| Compound | Space group | System | Theory | Net spin moment of the cell [μB] | Largest spin moment on one atom [μB] |
|---|---|---|---|---|---|
| SrCuInS3 | Cmcm | N substituting for S (6-fold site), 1-in-18 replacement | r2SCAN+D4 | 1 | 0.143 |
| Al5NP4 | I-4 | neutral Al monovacancy (next to 1 N), 30 atoms per supercell | r2SCAN meta-GGA | 0.998 | 0.232 |